Computed values

At the PET-OMat-S (machine-learned potential) level, Sr4Mn4Sn3Ge in I4mm (remark: not the ground state; doubtful: the cell and its end members may not have kept one structure) shows a ΔH<sub>mix</sub> relative to SrMnSn (P4/nmm) and SrMnGe (P4/nmm) of 11.65 meV atom⁻¹.
At the PET-OMat-S (machine-learned potential) level, ordered SrMnSn<sub>0.25</sub>Ge<sub>0.75</sub> in I4mm, no. 107 (remark: not the ground state; doubtful: the cell and its end members may not have kept one structure) shows a ΔH<sub>mix</sub> relative to SrMnSn (P4/nmm) and SrMnGe (P4/nmm) of 33.47 meV atom⁻¹.